Calculated properties

HISS predicts that KLiMnCl6 in P312 (remark: doubtful) has a directionally averaged hole effective mass (harmonic mean) of 1.437 m_0. rSCAN predicts that InHg₂LiSe₂S₂ in P-4, no. 81 (-1% biaxial strain in the (001) plane) has a directionally averaged hole effective mass (harmonic mean) of 0.331 m_0. DFT-HSE06 predicts that BaKAs in F-43m, no. 216 (on the lattice of KBaSb) (remark: doubtful) has a directionally averaged hole effective mass (harmonic mean) of 1.350 m_0. DFT-HSE06 predicts that ZnBe₂BaB₂O₆F₂ in P-3, no. 147 (remark: doubtful) has a directionally averaged hole effective mass (harmonic mean) of 1.951 m_0. DFT-r2SCAN predicts that Tl₅Br₄I in C2/m, no. 12 (+1.5% biaxial strain in the (001) plane) (remark: doubtful) has a directionally averaged hole effective mass (harmonic mean) of 0.442 m_0. DFT-r2SCAN predicts that Al₃InB₂N₆ in P3m1, no. 156 (at 10 GPa) has a directionally averaged hole effective mass (harmonic mean) of 0.977 m_0. HSE06+D3(BJ) predicts that C₁₈H₁₅BrF₃NO in P1, no. 1 (remark: doubtful) has a directionally averaged hole effective mass (harmonic mean) of 3.975 m_0. rVV10 gives C10H14MgN4O8 in P-1 (at 2 GPa) (remark: doubtful) a directionally averaged hole effective mass (harmonic mean) of 6.614 m_0. DFT-r2SCAN gives HfAu₂Cs₂Se₄ in C222, no. 21 a directionally averaged hole effective mass (harmonic mean) of 0.670 m_0, a Hill-averaged shear modulus GH of 15.08 GPa, a polycrystalline Young's modulus (Hill) of 38.20 GPa, a Poisson's ratio (Hill) of 0.267 and a longitudinal sound speed in the polycrystalline material of 2.632 km/s. DFT-r2SCAN gives Al7N2P5 in I-4m2 (remark: doubtful) a directionally averaged hole effective mass (harmonic mean) of 0.408 m_0. vdW-DF-C09 predicts that TiAg₂Br₆ in R-3, no. 148 (remark: doubtful) has a directionally averaged hole effective mass (harmonic mean) of 1.704 m_0. WC predicts that Cs2SeI6 in Fm-3m (remark: doubtful) has a directionally averaged hole effective mass (harmonic mean) of 0.829 m_0. HLE16 predicts that Hg₃BeS₂Se₂ in R3m, no. 160 has a directionally averaged hole effective mass (harmonic mean) of 0.340 m_0. DFT-r2SCAN predicts that Be₅Cd₃S₄Se₄ in P3m1, no. 156 (at 12 GPa) has a directionally averaged hole effective mass (harmonic mean) of 0.421 m_0. DFT-PBEsol gives zincblende SiGe in F-43m, no. 216 (+1% uniaxial strain along [001]) a directionally averaged hole effective mass (harmonic mean) of 0.152 m_0, a strain energy of 0.698 meV atom⁻¹ and a uniaxial tensile stress (negative in compression) of 1.108 GPa. DFT-r2SCAN predicts that Ga₂MgO₄ in Cmce, no. 64 (remark: doubtful) has a directionally averaged hole effective mass (harmonic mean) of 1.865 m_0. DFT-HSE06 predicts that TlAg₂NaSe₂ in P-3m1, no. 164 (remark: doubtful) has a directionally averaged hole effective mass (harmonic mean) of 0.708 m_0. DFT-PBEsol predicts that MgSrO₄ in C2, no. 5 (+1.5% biaxial strain in the (100) plane) has a directionally averaged hole effective mass (harmonic mean) of 1.755 m_0, an optical transition energy (median) of 9.393 eV, a strain energy of 2.795 meV atom⁻¹ and a direction-averaged in-plane stress σip (positive for tension) of 2.733 GPa. rSCAN predicts that AlIrZrMg in F-43m, no. 216 has a directionally averaged hole effective mass (harmonic mean) of 0.604 m_0. mBEEF gives CdGeCl6 in R-3 (on the lattice of CdSnCl6) (remark: doubtful) a directionally averaged hole effective mass (harmonic mean) of 2.635 m_0. SCAN+rVV10 predicts that IrSF in P3m1 has a directionally averaged hole effective mass (harmonic mean) of 0.987 m_0. DFT (LDA) predicts that AlN in Fm-3m, no. 225 has a directionally averaged hole effective mass (harmonic mean) of 0.610 m_0. PBEsol+D3(BJ) gives C10H8N2O2S in P-1 (remark: doubtful) a directionally averaged hole effective mass (harmonic mean) of 3.793 m_0. DFT-PBEsol gives K₂RbFrCl₄ in P2/m, no. 10 (remark: doubtful) a directionally averaged hole effective mass (harmonic mean) of 1.646 m_0. DFT-r2SCAN gives BiMg₄Se₂Cl in I4/mmm, no. 139 a directionally averaged hole effective mass (harmonic mean) of 0.469 m_0. LDA+U gives CuS2O7 in P-1 (at 9 GPa) (remark: doubtful) a directionally averaged hole effective mass (harmonic mean) of 2.192 m_0. DFT-r2SCAN predicts that SrPtF6 in Fm-3m (+4.5% biaxial strain in the (001) plane) (remark: doubtful) has a directionally averaged hole effective mass (harmonic mean) of 7.756 m_0. DFT-PBEsol predicts that CaBi2TiO6 in R3 (at 8 GPa) (remark: doubtful) has a directionally averaged hole effective mass (harmonic mean) of 1.211 m_0. DFT-PBEsol gives CaSc2O4 in Pnma (+3% uniaxial strain along [010]) a directionally averaged hole effective mass (harmonic mean) of 1.765 m_0, a strain energy of 9.036 meV atom⁻¹ and a uniaxial tensile stress (negative in compression) of 8.340 GPa. DFT-PBEsol predicts that GaCuSiTe₄ in I-4, no. 82 has a directionally averaged hole effective mass (harmonic mean) of 0.214 m_0, a Hill-averaged shear modulus GH of 21.14 GPa, a polycrystalline Young's modulus (Hill) of 52.95 GPa, an elastic constant C11 of 55.61 GPa and an elastic constant C12 of 18.91 GPa. LAK gives Pt₂SnHfS₈ in C2/c, no. 15 a directionally averaged hole effective mass (harmonic mean) of 1.020 m_0. DFT-PBEsol predicts that CaMg5Se6 in C2/m has a directionally averaged hole effective mass (harmonic mean) of 0.355 m_0, a Hill-averaged shear modulus GH of 40.56 GPa, a polycrystalline Young's modulus (Hill) of 99.99 GPa, a Poisson's ratio (Hill) of 0.233 and a longitudinal sound speed in the polycrystalline material of 5.283 km/s.